DFT results

1. AuCu (Pmma), cadmium dopant on a gold site, 1 in every 16 substituted: DFT (r2SCAN) electronic DOS in a window of about ±0.4 eV centered on the Fermi energy 0.280 states/eV per atom
2. ordered Ta₀.₂₅Nb₀.₇₅W₀.₇₅Mo₀.₂₅ (R3m), neutral niobium on the tungsten site (next to 1 Mo, 4 Nb, 3 Ta and 6 W), 32-atom supercell: WC electronic DOS in a window of about ±0.4 eV centered on the Fermi energy 0.766 states/eV per atom
3. Ge₄Si₉C (Cm), neutral missing germanium atom (next to 1 Ge and 3 Si), 28-atom supercell: mBEEF (remark: doubtful: a label or description may not fit the structure that was computed) electronic DOS in a window of about ±0.4 eV centered on the Fermi energy 0.176 states/eV per atom
4. Li₂CuRhO₄ (P2/m): r2SCAN-L electronic DOS in a window of about ±0.4 eV centered on the Fermi energy 0.398 states/eV per atom, spin polarisation in the vicinity of the Fermi level -2.95 %, largest single-site spin moment (m_max) 0.409 μB
5. WVS₃Te (P3m1): DFT (r2SCAN) electronic DOS in a window of about ±0.4 eV centered on the Fermi energy 0.227 states/eV per atom, spin polarisation in the vicinity of the Fermi level -30.72 %, largest single-site spin moment (m_max) 1.015 μB
6. Ta₆NbWC₈ (Immm), neutral niobium on the tantalum site (site 2 of 3), 32-atom supercell: DFT (LDA) electronic DOS in a window of about ±0.4 eV centered on the Fermi energy 0.345 states/eV per atom
7. Ti₃AuC (Pm3̄m), boron dopant on a carbon site, 1 in every 8 substituted: hybrid DFT (HSE06) electronic DOS in a window of about ±0.4 eV centered on the Fermi energy 0.294 states/eV per atom
8. TiCu₂Al (Fm3̄m), tin dopant on an aluminum site, 1 in every 8 substituted: DFT (r2SCAN) electronic DOS in a window of about ±0.4 eV centered on the Fermi energy 0.444 states/eV per atom
9. Mg₃Zn₈Al (Cm), neutral aluminum on the zinc site (site 2 of 4), 36-atom supercell: rev-vdW-DF2 electronic DOS in a window of about ±0.4 eV centered on the Fermi energy 0.296 states/eV per atom
10. Fe₁₆Al₁₁ZnGe₄ (I4mm): DFT (PBEsol) electronic DOS in a window of about ±0.4 eV centered on the Fermi energy 1.026 states/eV per atom, spin polarisation in the vicinity of the Fermi level -44.92 %, largest single-site spin moment (m_max) 0.908 μB
11. CaV₄O₈ (P1), neutral missing vanadium atom (site 2 of 4), 26-atom supercell: DFT (r2SCAN) electronic DOS in a window of about ±0.4 eV centered on the Fermi energy 0.178 states/eV per atom, spin polarisation in the vicinity of the Fermi level 99.71 %, total spin magnetic moment of the cell 7 μB, largest single-site spin moment (m_max) 1.006 μB
12. V₃W₃N₄ (P4mm), neutral missing vanadium atom (site 2 of 3), 40-atom supercell: DFT (PBEsol) electronic DOS in a window of about ±0.4 eV centered on the Fermi energy 0.495 states/eV per atom
13. Ba₂Mg₆Sn₃ (P6̄2m): MVS electronic DOS in a window of about ±0.4 eV centered on the Fermi energy 0.302 states/eV per atom
14. NpFe₂Si₂ (I4/mmm): mBEEF (remark: doubtful) electronic DOS in a window of about ±0.4 eV centered on the Fermi energy 1.062 states/eV per atom, spin polarisation in the vicinity of the Fermi level 56.58 %, largest single-site spin moment (m_max) 3.330 μB
15. ordered AuIn₀.₅Al₁.₅ (P4̄m2): vdW-DF3-opt2 electronic DOS in a window of about ±0.4 eV centered on the Fermi energy 0.287 states/eV per atom
16. ordered ScTe₀.₅S₀.₅ (P6₃/mmc), (112̄0) facet, 3.8 Å thick film: r2SCAN+SOC electronic DOS in a window of about ±0.4 eV centered on the Fermi energy 0.706 states/eV per atom
17. Ca₄Ga₂Al (R3̄m), neutral gallium interstitial, 28-atom supercell: PBEsol+D3(BJ) electronic DOS in a window of about ±0.4 eV centered on the Fermi energy 0.619 states/eV per atom
18. WPd₂Ag (P4/mmm): rMGGAC electronic DOS in a window of about ±0.4 eV centered on the Fermi energy 0.529 states/eV per atom
19. Ca₄In₂O (I4₁/amd), lead dopant on a calcium site (13-fold site), 1 in every 16 substituted: r2SCAN+rVV10 electronic DOS in a window of about ±0.4 eV centered on the Fermi energy 0.321 states/eV per atom
20. TiV3 (Fm-3m), Mg substituting for Ti, 1 in 8: HSE03 electronic DOS in a window of about ±0.4 eV centered on the Fermi energy 1.325 states/eV per atom
21. V4Mo3 (R-3m), neutral Mo vacancy (next to 8 V), 28-atom cell: DFT (LDA) electronic DOS in a window of about ±0.4 eV centered on the Fermi energy 0.990 states/eV per atom
22. Ru₅Pt₃ (Cmm2): SOGGA electronic DOS in a window of about ±0.4 eV centered on the Fermi energy 1.210 states/eV per atom
23. Au₂CuIn₂Sn (P4̄m2), platinum dopant on a copper site, 1 in every 4 substituted: hybrid DFT (HSE06) electronic DOS in a window of about ±0.4 eV centered on the Fermi energy 0.326 states/eV per atom
24. MgYPt₂ (Fm3̄m), neutral yttrium on the platinum site, 32-atom supercell: r2SCAN+D3(BJ)+SOC electronic DOS in a window of about ±0.4 eV centered on the Fermi energy 0.446 states/eV per atom
25. Zr₆IrSn₂ (P6̄2m), arsenic dopant on a tin site, 1 in every 6 substituted: DFT (PBEsol) electronic DOS in a window of about ±0.4 eV centered on the Fermi energy 0.956 states/eV per atom
26. InGaAl2Sb4 (P-42m), Sn substituting for In, 1 in 6: DFT (PBEsol) electronic DOS in a window of about ±0.4 eV centered on the Fermi energy 0.415 states/eV per atom
27. hexagonal WC, iron dopant on a tungsten site, 1 in every 18 substituted: hybrid DFT (HSE06) (remark: doubtful: the average over energy may be far from the value at the Fermi level itself, and can even change the other way) electronic DOS in a window of about ±0.4 eV centered on the Fermi energy 0.096 states/eV per atom
28. Y5Si3 (P63/mcm), Cr substituting for Y (15-fold site), 1 in 20: DFT (r2SCAN) electronic DOS in a window of about ±0.4 eV centered on the Fermi energy 0.517 states/eV per atom, spin polarisation in the vicinity of the Fermi level 3.89 %, total spin magnetic moment of the cell 2.876 μB, largest single-site spin moment (m_max) 3.925 μB
29. ZrNi₁₂ (C2/m), gold dopant on a nickel site (12-fold site), 1 in every 24 substituted: hybrid DFT (HSE06) electronic DOS in a window of about ±0.4 eV centered on the Fermi energy 0.296 states/eV per atom, spin polarisation in the vicinity of the Fermi level -5.46 %, total spin magnetic moment of the cell 17.53 μB, largest single-site spin moment (m_max) 0.924 μB
30. Ca₃Ni₂Zn₂Sb₄ (P3̄m1), neutral missing nickel atom, 33-atom supercell: hybrid DFT (HSE06) electronic DOS in a window of about ±0.4 eV centered on the Fermi energy 0.137 states/eV per atom, spin polarisation in the vicinity of the Fermi level -11.07 %, total spin magnetic moment of the cell 3.988 μB, largest single-site spin moment (m_max) 0.901 μB
31. hP16-WB₃, neutral missing tungsten atom (site 2 of 2), 48-atom supercell: DFT (PBEsol) electronic DOS in a window of about ±0.4 eV centered on the Fermi energy 0.156 states/eV per atom
32. Sc4GeTeSe2 (P2/m): SOGGA11 electronic DOS in a window of about ±0.4 eV centered on the Fermi energy 0.429 states/eV per atom